Computed values

[LDA] beta-InSe, Au dopant on a Se site (Au_Se), 1/16 substitution (remark: doubtful: the moment doesn't fit the electron count, so bands are partly filled on this k-mesh): total magnetic moment per cell = 0.831 μB, maximum spin magnetic moment on a single atom = 0.087 μB
[r²SCAN+D4] NaH3N2C2O3 (P21/m), P dopant on an O site (P_O) (site 1 of 3), 1/12 substitution: total magnetic moment per cell = 1 μB, maximum spin magnetic moment on a single atom = 0.249 μB
[OFR2] RhBiS2 (R-3m), Mn substituting for Rh, 25% Mn (remark: doubtful): total magnetic moment per cell = 3.608 μB
[PBEsol] PbNiF6 (R-3), Sn dopant on a Pb site (Sn_Pb), 1/4 substitution: total magnetic moment per cell = 8 μB, maximum spin magnetic moment on a single atom = 1.654 μB
[BEEF-vdW] SnSrNa2I6 (R3), neutral vacant Na site (Vac_Na) (site 1 of 2), supercell size: 40 atoms: total magnetic moment per cell = 0.998 μB, maximum spin magnetic moment on a single atom = 0.052 μB
[LDA] CuK3C4N4 (R3c), neutral Li at an interstitial site (Li_i), supercell size: 24 atoms: total magnetic moment per cell = 0.999 μB, maximum spin magnetic moment on a single atom = 0.042 μB
[r²SCAN+rVV10] VCuK2S4 (Fddd), P dopant on a S site (P_S), 1/16 substitution: total magnetic moment per cell = 1 μB, maximum spin magnetic moment on a single atom = 0.304 μB
[r²SCAN+D3(BJ)-ATM] CuAsF5 (C2/c), O dopant on a F site (O_F) (next to 1 As), 1/20 substitution (remark: not the ground state): total magnetic moment per cell = 5 μB, maximum spin magnetic moment on a single atom = 1.052 μB
[SCAN] MgCN2 (R-3m), Zr dopant on a Mg site (Zr_Mg), 1/16 substitution: total magnetic moment per cell = 2 μB, maximum spin magnetic moment on a single atom = 1.058 μB
[r²SCAN+D3(BJ)-ATM] Al4CO4 (Cmc21), Ti substituting for Al (site 2 of 3), 1 in 24: total magnetic moment per cell = 1 μB, maximum spin magnetic moment on a single atom = 0.735 μB
[SCAN] FeCsF4 (P4/nmm), Ra dopant on a Cs site (Ra_Cs) (site 2 of 2), 1/4 substitution (remark: not the ground state): total magnetic moment per cell = 19 μB, maximum spin magnetic moment on a single atom = 4.180 μB
[PBEsol] Fe3Co3Ni4 (P3m1), Cu substituting for Ni (next to 3 Fe and 9 Ni), 6.25% Cu (remark: doubtful: differences from other cells or methods may come from unequal k-meshes, smearings or other settings): total magnetic moment per cell = 57.01 μB
[GAM] AuNa2RbO2 (Pnnm), Ca dopant on a Na site (Ca_Na), 1/16 substitution (remark: doubtful): total magnetic moment per cell = 0.250 μB, maximum spin magnetic moment on a single atom = 0.013 μB
[PBEsol] In2SiO5 (P-1), Mg dopant on an In site (Mg_In) (site 4 of 4), 1/8 substitution: total magnetic moment per cell = 0.908 μB, maximum spin magnetic moment on a single atom = 0.113 μB
[Hartree-Fock] RhCdF6 (R-3), neutral vacant Cd site (Vac_Cd), supercell size: 32 atoms: total magnetic moment per cell = 6 μB, maximum spin magnetic moment on a single atom = 1.906 μB
[rVV10] AlGa3Se2S2 (P3m1), neutral vacant Al site (Vac_Al), supercell size: 32 atoms (remark: doubtful: the moment doesn't fit the electron count, so bands are partly filled on this k-mesh): total magnetic moment per cell = 0.558 μB, maximum spin magnetic moment on a single atom = 0.046 μB